First-principles data

Mn3Sn, (10-10) surface slab, around 9 angstroms thick, outermost tin swapped out for platinum by HSE -> net spin moment 3.01 Bohr magnetons per atom
(100) In5PAs4 surface (space group I4/mmm), 6.0 Å thick layer by WC -> density of states within about 0.2 eV of the Fermi energy 0.781 states/eV per atom
BaAl2B2O7 (space group R32) by GGA-PBEsol -> E_form -2.91 eV/atom
TaSn3S8 (space group C2/m), two-dimensional (2D) nanosheet, number of layers: 1 by optPBE-vdW -> cleavage energy 0.31 J/m^2